First-principles data

Compound & Symmetry & System & Theory & Result \\
\hline
monoclinic SrCa$_{2}$In$_{2}$As$_{4}$ & C2/m, monoclinic & - & r2SCAN & mean electron mass 0.32 electron masses \\
orthorhombic Hf$_{2}$TiNbSi$_{8}$ & C222, orthorhombic & neutral antisite niobium on the hafnium sublattice, 36-atom cell & PBEsol & density of states within about 0.4 eV of the Fermi level 0.254 states/eV per atom \\